DFT results

At the r²SCAN level, Pd on Hf's site in monoclinic HfO2 (P21/c) (net spin 0 μB at charge -2 and 1 μB at charge -3) (remark: this method missed its lab check) shows a (2-/3-) triple acceptor level above the valence band of 3.65 eV and a (2-/3-) triple acceptor level below the conduction band of 0.93 eV.

At the HSE level, interstitial Fe in 2H-WSe2 (P63/mmc) (remark: a lower state may be missing; less sure for a partly filled d or f shell; this method missed its lab check) shows a (1+/0) donor level above the valence band of 1.41 eV and a (1+/0) donor level below the conduction band of 0.10 eV.

At the rev-vdW-DF2 level, N_S substitutional impurity in free-standing monolayer SnS with a puckered honeycomb lattice (remark: such values missed their lab check) shows a (1+/0) donor level above the valence band of 0.01 eV, a (1+/0) donor level below the conduction band of 1.49 eV, an ε(+1/0) − E_vac of -4.78 eV, a (0/1-) acceptor level above the valence band of 0.39 eV, a (0/1-) acceptor level below the conduction band of 1.11 eV and an ε(0/-1) − E_vac of -4.40 eV.

According to DD-r2SCAN, Os replacing Al in sapphire (Al₂O₃) (μ_tot(q = -4) = 1 μB, μ_tot(q = -5) = 2 μB, q = -4 in a metastable atomic configuration) (remark: one charge is never the lowest (negative U); the same atoms are lower as another defect; an unsure charge correction) has a (4-/5-) transition level above the valence band of 7.57 eV and a (4-/5-) transition level below the conduction band of 2.58 eV.

At the DD-RSH-CAM + a hydrogenic model with r2SCAN's band mass level, Hf replacing Zn in GaInO₄Zn (R3m) (remark: spin-orbit coupling matters here, and is left out; less sure for a partly filled d or f shell; the host's gap may be too wide) shows a (2+/1+) double donor level above the valence band of 4.36 eV, a (2+/1+) double donor level below the conduction band of 0.11 eV, a (1+/0) donor level above the valence band of 4.44 eV and a (1+/0) donor level below the conduction band of 0.03 eV.

At the r²SCAN level, the N self-interstitial in beta-N₄Si₃ (P6₃/m) (M_tot = 0 μ_B at q = +1, M_tot = 1 μ_B at q = 0) (remark: this method missed its lab check) shows a (1+/0) donor level above the valence band of 0.58 eV and a (1+/0) donor level below the conduction band of 4.41 eV.

According to r2SCAN+rVV10 + SOC, F_ad on free-standing ML SnO (remark: one charge is never the lowest in HSE06 (negative U); such values missed their lab check) has a (1+/0) donor level above the valence band of 1.34 eV, a (1+/0) donor level below the conduction band of 2.07 eV, an ε(+1/0) − E_vac of -4.52 eV, a (0/1-) acceptor level above the valence band of 0.90 eV, a (0/1-) acceptor level below the conduction band of 2.51 eV and an ε(0/-1) − E_vac of -4.96 eV.

According to HSE, a vacant B site in c-BN (charge-state-specific ground-state geometry) (remark: not checked against measurements) has a (1-/2-) double acceptor level above the valence band of 2.87 eV, a shift per unit pressure of the (-1/-2) defect level measured from the valence band edge, E_T − E_V of 5 meV/GPa and a pressure derivative of the (-1/-2) level depth below the conduction-band minimum of -2 meV/GPa.

At the r²SCAN level, interstitial C in wurtzite AlN (P63mc) (net spin 1 μB at charge -1 and 0 μB at charge -2, in a metastable form at charge -2) (remark: this method missed its lab check) shows a (1-/2-) double acceptor level above the valence band of 4.10 eV and a (1-/2-) double acceptor level below the conduction band of 0.81 eV.

According to G0W0@r2SCAN + r2SCAN+rVV10 relaxation energies, interstitial As in γ-InSe (R3m) (remark: a lower state may be missing; not converged with the cell's size; not checked against measurements) has a (1+/0) donor level above the valence band of 0.50 eV and a (0/1-) acceptor level above the valence band of 1.02 eV.

According to r2SCAN+rVV10, free-standing 2H-MoS₂ monolayer with Hf at the S site (remark: such values missed their lab check) has a (1+/0) donor level above the valence band of 0.20 eV, a (1+/0) donor level below the conduction band of 1.57 eV and an ε(+1/0) − E_vac of -5.96 eV.

At the r2SCAN with HSE06 band edges level, Ni replacing In in Al₇InN₈ (Cm) (alloy with an ordered atomic arrangement) (remark: less sure for a partly filled d or f shell; the host's gap may be too narrow; this method missed its lab check) shows a (1+/0) donor level above the valence band of 0.68 eV, a (1+/0) donor level below the conduction band of 3.85 eV, a (0/1-) acceptor level above the valence band of 2.71 eV and a (0/1-) acceptor level below the conduction band of 1.82 eV.

At the r²SCAN level, Ga_i in amorphous Si₃N₄ (averaged over the lowest-energy site in each cell) (remark: not checked against measurements; a learned potential made the glass; the guest binds to a flaw of the glass in some cells; charge or spin leaves the guest in some cells) shows a (1+/0) donor level above the valence band of 2.24 eV.

According to r²SCAN, one Mo atom inserted into a silicon-rich a-SiN:H network containing 13% hydrogen (averaged over the lowest-energy site in each cell) (remark: not checked against measurements; the glass is a bond-switching model) has a (2+/1+) double donor level above the valence band of 0.14 eV and a (1+/0) donor level above the valence band of 0.79 eV.

At the HSE level, As on O's site in rhombohedral BaTiO3 (R3m) (remark: the host's gap is unsure; not checked against measurements) shows a (3+/1+) transition level above the valence band of 2.65 eV and a (3+/1+) transition level below the conduction band of 1.64 eV.

At the r²SCAN level, Ge replacing N in wurtzite GaN (P6₃mc) (charge-state-specific ground-state geometry) (remark: not checked against measurements) shows a (1+/0) donor level above the valence band of 0.90 eV, a shift per unit pressure of the (+1/0) defect level measured from the valence band edge, E_T − E_V of 1 meV/GPa and a pressure derivative of the (+1/0) level depth below the conduction-band minimum of 34 meV/GPa.

At the r2SCAN with HSE06 band edges level, the Cr interstitial in monoclinic Ga₂O₃ (remark: a lower state may be missing; less sure for a partly filled d or f shell; an unsure finite-size correction; the host's gap may be too narrow) shows a (4+/3+) transition level above the valence band of 1.22 eV, a (4+/3+) transition level below the conduction band of 2.98 eV, a (3+/1+) transition level above the valence band of 3.73 eV and a (3+/1+) transition level below the conduction band of 0.46 eV.

According to r²SCAN, Rh on a lattice site in diamond-cubic Ge (Fd-3m) (M_tot = 0 μ_B at q = +1, M_tot = 1 μ_B at q = 0) (remark: this method missed its lab check) has a (1+/0) donor level above the valence band of 0.12 eV and a (1+/0) donor level below the conduction band of 0.33 eV.

At the G0W0@r2SCAN + r2SCAN+rVV10 relaxation energies level, Cd replacing W in 2H-S₂W (P6₃/mmc) (remark: not converged with the cell's size; not checked against measurements) shows a (0/1-) acceptor level above the valence band of 0.34 eV.

According to r²SCAN, an extra Ge atom in fluorosilicate glass (SiOF) with 7% F (mean over cells' lowest sites) (remark: not checked against measurements; the glass is a bond-switching model) has a (2+/1+) double donor level above the valence band of 2.03 eV and a (1+/0) donor level above the valence band of 3.30 eV.

At the HSE level, Ru on Ti's site in Pb2ZrTiO6 (R3m) (remark: less sure for a partly filled d or f shell; a charge may not be stable; the host's gap is unsure) shows a (3+/2+) triple donor level above the valence band of 0.02 eV, a (3+/2+) triple donor level below the conduction band of 3.91 eV, a (2+/1+) double donor level above the valence band of 0.13 eV and a (2+/1+) double donor level below the conduction band of 3.80 eV.

According to dielectric-dependent range-separated hybrid r2SCAN, Cl on S's site in free-standing monolayer GeS (puckered) (remark: the same atoms are lower as another defect; such values missed their lab check) has a (1+/0) donor level above the valence band of 1.72 eV, a (1+/0) donor level below the conduction band of 1.74 eV, an ε(+1/0) − E_vac of -4.42 eV, a (0/1-) acceptor level above the valence band of 2.12 eV, a (0/1-) acceptor level below the conduction band of 1.34 eV and an ε(0/-1) − E_vac of -4.03 eV.

At the r²SCAN level, a vacancy of C in 3C-SiC (F-43m) (in its lowest form at each charge) (remark: not checked against measurements) shows a (2+/1+) double donor level above the valence band of 1.29 eV, a shift per unit pressure of the (+2/+1) defect level measured from the valence band edge, E_T − E_V of -6 meV/GPa and a pressure derivative of the (+2/+1) level depth below the conduction-band minimum of 3 meV/GPa.

At the r²SCAN level, a single Sn atom inserted into an organosilicate glass network (SiCOH) with a 2:3 ratio of methyl groups to Si atoms (averaged over the lowest-energy site in each cell) (remark: not checked against measurements; the glass is a bond-switching model) shows a (2+/1+) double donor level above the valence band of 1.90 eV and a (1+/0) donor level above the valence band of 2.79 eV.

According to DD-RSH-CAM, Ti replacing Zr in HfO₄Zr (Cmmm) (remark: less sure for a partly filled d or f shell; this method missed its lab check) has a (1+/0) donor level above the valence band of 1.47 eV, a (1+/0) donor level below the conduction band of 4.98 eV, a (0/1-) acceptor level above the valence band of 4.02 eV and a (0/1-) acceptor level below the conduction band of 2.43 eV.

According to r2SCAN with HSE06 band edges, Pt on Y's site in cubic Y2O3 (Ia-3) (on the 24d site with 6 O neighbours at a mean 2.28 Å) (remark: spin-orbit coupling matters here, and is left out; less sure for a partly filled d or f shell; a charge may not be stable; the host's gap may be too narrow) has a (1+/0) donor level above the valence band of 2.60 eV, a (1+/0) donor level below the conduction band of 3.06 eV, a (0/1-) acceptor level above the valence band of 2.64 eV and a (0/1-) acceptor level below the conduction band of 3.02 eV.

At the DD-RSH-CAM level, Sc replacing Ti in rutile O₂Ti (P4₂/mnm) (remark: less sure for a partly filled d or f shell; this method missed its lab check) shows a (1+/1-) transition level above the valence band of 0.66 eV and a (1+/1-) transition level below the conduction band of 3.42 eV.

According to HISS, the Si self-interstitial in α-quartz O₂Si (P3₂21) (μ_tot(q = +2) = 0 μB, μ_tot(q = +1) = 1 μB, q = +1 in a metastable atomic configuration) (remark: this method missed its lab check) has a (2+/1+) double donor level above the valence band of 5.56 eV and a (2+/1+) double donor level below the conduction band of 3.42 eV.

According to DD-RSH-CAM, Rh replacing Si in sinoite (N₂OSi₂) (remark: less sure for a partly filled d or f shell; the carriers may be the host's own; a charge may not be stable; the host's gap may be too wide) has a (3+/1+) transition level above the valence band of 0.34 eV and a (3+/1+) transition level below the conduction band of 7.77 eV.

At the r2SCAN+rVV10 on r2SCAN geometries level, one additional Al atom in an amorphous SiO₂ network carrying one OH group per six Si atoms (averaged over the lowest-energy site in each cell) (remark: not checked against measurements; the glass is a bond-switching model) shows a (3+/1+) transition level above the valence band of 0.90 eV.

According to r2SCAN with HSE06 band edges, N replacing Ge in GeSi₃ (P-4m2) (alloy with an ordered atomic arrangement) (remark: this method missed its lab check) has a (1+/0) donor level above the valence band of 0.24 eV and a (1+/0) donor level below the conduction band of 0.69 eV.

At the DD-RSH-CAM level, C replacing F in sellaite (F₂Mg) (remark: the host's gap may be too wide) shows a (1-/2-) double acceptor level above the valence band of 12.75 eV, a (1-/2-) double acceptor level below the conduction band of 1.46 eV, a (2-/3-) triple acceptor level above the valence band of 13.08 eV and a (2-/3-) triple acceptor level below the conduction band of 1.13 eV.